{"compound": "Ru3Ti2Ta", "space_group": "P4/mmm", "method": "vdW-DF3-opt1", "formation energy [eV per atom]": -0.63}
{"compound": "GaAlO2", "space_group": "Cc", "method": "vdW-DF2", "formation energy [eV per atom]": -2.38}
{"compound": "PdNb3", "space_group": "Pm-3n", "method": "SCAN", "remark": "doubtful: it includes the strain energy of another functional's geometry", "formation energy [eV per atom]": -0.23}
{"compound": "NiPt2Si6", "space_group": "P-3m1", "method": "r²SCAN", "formation energy [eV per atom]": -0.38}
{"compound": "Al3GaP3Sb", "space_group": "Pmm2", "method": "PET-OMAD-S (machine-learned potential)", "formation energy [eV per atom]": -0.37}
{"compound": "Hf2ZrGa3", "space_group": "Cmmm", "method": "rev-vdW-DF2", "remark": "doubtful: it includes the strain energy of another functional's geometry", "formation energy [eV per atom]": -0.50}
{"compound": "PdRbKO2", "space_group": "C2/m", "method": "r²SCAN", "formation energy [eV per atom]": -1.15}
{"compound": "As3Se2", "space_group": "R-3m", "method": "HSE06", "remark": "doubtful: it relaxed to a cell whose proportions differ from the given one's by over 8%", "formation energy [eV per atom]": 0.03}
{"compound": "Al8Ir2RhTi", "space_group": "P4/mmm", "method": "optB88-vdW", "formation energy [eV per atom]": -0.54}
{"compound": "Mg3Y6Al2In", "space_group": "Immm", "method": "r²SCAN", "formation energy [eV per atom]": -0.37}
{"compound": "ZrHf3Se8", "space_group": "P2/m", "method": "LDA", "remark": "doubtful: it includes the strain energy of another functional's geometry", "formation energy [eV per atom]": -1.20}
{"compound": "Ga2Au2MgSr", "space_group": "P-3m1", "method": "vdW-DF-cx", "formation energy [eV per atom]": -0.61}
{"compound": "Sc4GeO8", "space_group": "C2/m", "method": "MACE-MPA-0+D3(BJ) (machine-learned potential)", "formation energy [eV per atom]": -3.24}
{"compound": "VTa3O10", "space_group": "P1", "method": "r²SCAN", "formation energy [eV per atom]": -2.91}
{"compound": "In4As3P", "space_group": "Pm-3m", "method": "r²SCAN", "formation energy [eV per atom]": -0.14}
{"compound": "SnInCu", "space_group": "P4/nmm", "method": "WC", "remark": "doubtful: it includes the strain energy of another functional's geometry", "formation energy [eV per atom]": -0.03}